When the third transition state in the aqueous cleavage of the Zn-O bond of Zn(OH)(H2O)2-OSn(OH)3 (a cluster model of an oxide of In, Ga, Zn or Sn, such as IGZO or ITO) by oxalic acid (3 further explicit waters, etchant at 1 mol/L, a path on which the metal first binds the new group; at this point: Zn-O breaks) is calculated with ωB97M-V/SMD//B3LYP-D4, the intrinsic atomic orbital partial charge on the central zinc atom is 1.57 e and the leaving O atom charge (IAO) is -0.91 e.
We ran ωB97M-V/SMD//B3LYP-D4 on the second transition state in the aqueous cleavage of the Zn-O bond of Zn(OH)(H2O)2-OZn(OH)(H2O)2 (a cluster model of an oxide of In, Ga, Zn or Sn, such as IGZO or ITO) by Cl⁻ (3 further explicit waters, etchant at 1 mol/L, a path on which the metal first binds the new group; at this point: Zn-O breaks and H transfer) and found that its intrinsic atomic orbital partial charge on the central zinc atom is 1.50 e and its leaving O atom charge (IAO) is -1.09 e.
When the transition state in the aqueous cleavage of the Zn-O bond of Zn(OH)(H2O)2-OZn(OH)(H2O)2 (a cluster model of an oxide of In, Ga, Zn or Sn, such as IGZO or ITO) by water (helped by NH3) (3 further explicit waters, etchant at 1 mol/L, hydrolysis; at this point: Zn-O breaks) is calculated with ωB97M-V/SMD//B3LYP-D4, the intrinsic atomic orbital partial charge on the central zinc atom is 1.53 e and the leaving O atom charge (IAO) is -1.12 e.
When the transition state in the aqueous cleavage of the Zn-O bond of Zn(OH)(H2O)2-OSn(OH)3 (a cluster model of an oxide of In, Ga, Zn or Sn, such as IGZO or ITO) by acid hydrolysis with H3O⁺ (3 further explicit waters, etchant at 1 mol/L, hydrolysis; at this point: Zn-O breaks) is calculated with ωB97M-V/SMD//B3LYP-D4, the intrinsic atomic orbital partial charge on the central zinc atom is 1.57 e and the leaving O atom charge (IAO) is -0.91 e.